DFT results

PBE+rVV10L predicts that NbWV2Ge8 in Pmmm has a density of states N(E) averaged over approximately E_F ± 0.4 eV of 0.394 states/eV per atom.
rev-vdW-DF2 gives PbZnNCl in P3m1 (+3% biaxial strain in the (0001) plane, other dimensions held) an average nearest-neighbor distance ⟨d_NN⟩ of 2.145 Å, a shortest Cl–neighbor distance in the first coordination shell of 2.478 Å and a maximum first-shell Cl–neighbour separation r_max of 2.478 Å.
PBE predicts that rhombohedral aluminium trifluoride (at 8 GPa) has a ΔV/V_0 of -15.11 %.
PBE predicts that GaAlPSb in Pmm2 has a bulk modulus K of 60 GPa.
MACE-MPA-0 (machine-learned potential) predicts that Cd5Zn2SSe6 in R3m (remark: without LO-TO splitting) has a highest Γ-point phonon frequency of 260 cm⁻¹.
r2SCAN gives cubic caesium lead fluoride in Pm-3m (-1% (001) biaxial strain) an E_strained − E_unstrained of 2.130 meV/atom and an average in-plane normal stress (+ tensile, − compressive) of -1.262 GPa.
rVV10 predicts that WPtTe4 in P2/m has an E_form of 0.02 eV per atom.
PBEsol gives Ga3P2N in Cc (+2% uniaxial strain along [100]) an electron band mass of 0.11 m0.